Simulation summary

According to EV93, tetragonal MoMnAs (space group P4/nmm) (+3% uniaxial strain along [100], other dimensions held) has a calculated band gap of 0.00 eV.